{"formula": "diffusion of the Al self-interstitial along the coincidence interface of RuAl(110) with Ta-terminated WC-type TaN(0001)", "case": "matched at 6:10 surface cells, rotated by 24.7°, TaN strained by 1.6% and -0.5%", "xc": "RPBE", "remark": "the same calculation in r2SCAN missed its lab check; an idealized interface; the defect's lowest form includes an antisite, and might come apart; a path might leave an antisite behind", "migration barrier in the easiest direction minus the bulk's [eV]": 0.86, "migration barrier in the easiest direction minus the bulk's, plus the segregation energy [eV]": -0.63}
{"formula": "diffusion of the Ti self-interstitial along the coincidence interface of C54 TiSi2(001) with bcc Ta(110)", "case": "matched at 6:15 surface cells, rotated by 10.7°, Ta strained by 1.6% and 0.2%, with a the shortest axis and c the longest", "xc": "PBEsol", "remark": "the same calculation in r2SCAN missed its lab check; an idealized interface; a path might leave an antisite behind", "migration barrier in the easiest direction minus the bulk's [eV]": 1.27, "migration barrier in the easiest direction minus the bulk's, plus the segregation energy [eV]": -1.79}
{"formula": "diffusion of the Al self-interstitial along the Σ9 (221)[1-10] symmetric tilt grain boundary in CsCl-type RuAl", "xc": "PBEsol", "remark": "not checked against measurements; a path might leave an antisite behind; may depend on the cell's width; the defect's lowest form includes an antisite, and might come apart", "migration barrier in the easiest direction minus the bulk's [eV]": 2.30, "migration barrier in the easiest direction minus the bulk's, plus the segregation energy [eV]": -2.97}
{"formula": "diffusion of the Al interstitial or interstitialcy along the Σ13 (510)[001] symmetric tilt grain boundary in diamond-cubic Si", "case": "charge +1", "xc": "PBEsol", "remark": "not checked against measurements; no finite-size charge correction; not relaxed in its magnetic state", "migration barrier in the easiest direction minus the bulk's [eV]": 0.21}